With LDA, we obtain for cubic Lu3Zr (#221) a formation energy of 0.05 eV per atom.
With PBEsol, we obtain for rhombohedral Cs3K2AuSb2 (#166) a formation energy of -0.49 eV per atom.
Calculations on tetragonal VPdNi2Ge2 (#99) with SCAN (remark: doubtful: it includes the strain energy of another functional's geometry) yield a formation energy of -0.35 eV per atom.
Calculations on orthorhombic LaPd4Cu (#65) with r2SCAN+SOC yield a formation energy of -0.61 eV per atom.
Calculations on monoclinic Ge2PtSe2S4 (#8) with r2SCAN+rVV10 yield a formation energy of -0.40 eV per atom.
With HSE06+D3(BJ), we obtain for rhombohedral Lu2PbCl2 (#166) a formation energy of -1.49 eV per atom.
With SCAN, we obtain for trigonal HfTi2C2N (#156) a formation energy of -1.39 eV per atom.
Calculations on orthorhombic HfGeO4 (#65) with rMS-RPBEl yield a formation energy of -2.36 eV per atom.
Calculations on hexagonal Mg2IrAl3 (#194) with r2SCAN+rVV10 yield a formation energy of -0.48 eV per atom.
Calculations on Sc4In2AlN7 (R3m) with PET-MAD-S 1.6+D3(BJ) (machine-learned potential) yield a formation energy of -1.50 eV per atom.
With vdW-DF3-opt1, we obtain for orthorhombic Ti2PtAl3 (#65) a formation energy of -0.67 eV per atom.
Calculations on tetragonal LaIrGe3 (#107) with vdW-DF-C09 yield a formation energy of -0.72 eV per atom.
With PET-OMat-S (machine-learned potential), we obtain for orthorhombic Ba2Ni3Ga (#25) a formation energy of -0.06 eV per atom.
With PBEsol, we obtain for SrAg2GeS3Se (P1) a formation energy of -0.74 eV per atom.
Calculations on orthorhombic Mg2CuPt3Zn6 (#44) with LDA (remark: doubtful: it includes the strain energy of another functional's geometry) yield a formation energy of -0.38 eV per atom.
With r2SCAN+rVV10, we obtain for rhombohedral NaAlPb2O6 (#146) a formation energy of -1.74 eV per atom.
Calculations on tetragonal BeCu2Cl4 (#121) with LDA (remark: doubtful: it includes the strain energy of another functional's geometry) yield a formation energy of -1.00 eV per atom.
With PET-OMAD-S (machine-learned potential), we obtain for monoclinic Pb4Br4ICl3 (#8) (remark: doubtful: it includes the strain energy of another functional's geometry) a formation energy of -1.03 eV per atom.
With r2SCAN+SOC, we obtain for tetragonal AgInSnSe4 (#82) a formation energy of -0.49 eV per atom.
With vdW-DF3-opt2, we obtain for LaI3 (Cmcm) a formation energy of -1.92 eV per atom. When it is measured, the formation enthalpy is -669.4 kJ/mol.
With PBEsol, we obtain for Si9C (R3m) a formation energy of 0.19 eV per atom.
Calculations on tetragonal BaZnGa2Ge (#119) with BEEF-vdW yield a formation energy of -0.37 eV per atom.
With HSE06, we obtain for tetragonal Pd3CuZn2 (#123) a formation energy of -0.60 eV per atom.
With PBEsol, we obtain for trigonal NbW3MoC5 (#156) a formation energy of -0.24 eV per atom.
With HSE06, we obtain for Ni2PdPt3Sb6 (R-3) a formation energy of -0.48 eV per atom.
With r2SCAN+rVV10, we obtain for monoclinic Sr2ZnPbTe4 (#10) (remark: doubtful: it includes the strain energy of another functional's geometry) a formation energy of -1.09 eV per atom.
Calculations on tetragonal CrWPt10 (#139) with r2SCAN yield a formation energy of -0.15 eV per atom.
Calculations on Na4AuHCl2 (P2/m) with r2SCAN+D3(BJ)-ATM yield a formation energy of -1.11 eV per atom.
Calculations on orthorhombic YScCu2Si2 (#44) with BEEF-vdW yield a formation energy of -0.60 eV per atom.
With LDA, we obtain for antiperovskite Co3MgC a formation energy of -0.15 eV per atom.
Calculations on rhombohedral K2NaAg3Sb2 (#166) with r2SCAN+D3(BJ)-ATM (remark: doubtful: it includes the strain energy of another functional's geometry) yield a formation energy of -0.34 eV per atom.
Calculations on tetragonal KMgP (#129) with PBEsol yield a formation energy of -0.66 eV per atom.